Compound; Space group; Case; Functional; Remark; Result
Sc2HfZn6; P6/mmm; -; HSE; -; calculated energy gap 0.0 eV
chalcopyrite CdGeP2; I-42d; Zn substituting for Ge, 1 in 8; r²SCAN; -; energy of substitution 1.2 eV
Y5IrZn4; P4/mmm; -; r²SCAN; -; volume per atom 22 A^3/atom
Sc2GaAl2N5; Imm2; neutral Ga_i center, 50 atoms per supercell; DFT-LDA; doubtful; calculated largest spacing between adjacent energy levels near the Fermi level 0.800 eV
ScCuGe; P-62m; (10-10) surface, 5.6 Å film; r²SCAN; -; "avg. NN distance rNN 2.566 Å; slab thickness between the outermost nuclei 4.547 Å; minimum distance between any two atoms 2.487 Å"
CoCu2; Fm-3m; -; MACE-MPA-0 (machine-learned potential); without LO-TO splitting; top zone-centre optical mode 227 cm^-1
Zr2TiN2 (100); C2/m; 9.2-Å-thick slab; HSE; -; calculated energy gap 0.0 eV
RhPtAl2; P4/mmm; -; DFT-LDA; -; electronic DOS in a window of about ±0.4 eV centered on the Fermi energy 0.292 states/eV per atom
Ge2SnCl4F4; C2/m; -; r2SCAN+rVV10; -; "ρ 3.533 g/cc; avg. NN distance rNN 2.100 Å; cell length a 9.464 Å; b-axis lattice constant 8.818 Å; unit-cell parameter c 5.484 Å; β (conventional cell) 98.29 deg"
Ru7IrSi8; Fmmm; -; r²SCAN; -; "cell length a 5.843 Å; b-axis lattice constant 8.258 Å; unit-cell parameter c 16.55 Å"
Hf2RuGe2; P4/mbm; -; r²SCAN; -; "cell length a 6.419 Å; unit-cell parameter c 4.129 Å; ρ 11.78 g/cc; avg. NN distance rNN 2.568 Å; minimum distance between any two atoms 2.488 Å"
B2 UAs (110); -; 7.3-Å-thick slab; r²SCAN; -; workfunction 3.7 eV
SrAgCrTe3; P21/m; -; HSE; -; largest atomic spin magnetic moment 3.508 μB
CuGeAsTe; R3m; neutral V_Ge center, 28-atom host supercell, chemical potentials taken from the elemental phases; HSE; doubtful: it includes the strain energy of another functional's geometry; formation enthalpy 1.6 eV
CsUHfTe5; Pmma; -; PET-OMat-S (machine-learned potential); -; volume per atom 37 A^3/atom
HInO2; P213; Pb_In center, 1 out of 8; DFT-LDA; doubtful: it includes the strain energy of another functional's geometry; energy of substitution 2.3 eV
Nb2Mo3 (110); P4/mmm; 4.5-Å-thick slab; HSE; -; calculated energy gap 0.0 eV
ScAl2 (11-20); P6/mmm; 8.9-Å-thick slab; GGA-PBEsol; -; workfunction 4.2 eV
CoPt; I41/amd; -; GGA-PBEsol; -; "polycrystalline longitudinal sound velocity 4.878 km/s; S-wave velocity of the polycrystalline material 2.498 km/s; elastic Debye temperature θD 354.6 K"
SrYNi2Ge4; C2; Ba_Sr center, 1 out of 4; HSE; -; electronic DOS in a window of about ±0.4 eV centered on the Fermi energy 0.310 states/eV per atom
CoNiAuCuN; Pmmm; -; AM05; -; magnetic moment per atom 0.3 Bohr magnetons per atom
Cd3SnTe4; I-42m; neutral V_Sn center, 32 atoms per supercell; GGA-PBEsol; doubtful: the moment doesn't fit the electron count, so bands are partly filled on this k-mesh; "net spin magnetisation per cell 0.500 μB; largest atomic spin magnetic moment 0.072 μB"
WTiO4; P21212; (010) surface, 9.9 Å film; GGA-PBEsol; -; electron affinity χ 4.7 eV
TaNbSn; I4mm; neutral Nb_Ta center, 27 atoms per supercell; r2SCAN+SOC; -; electronic DOS in a window of about ±0.4 eV centered on the Fermi energy 0.458 states/eV per atom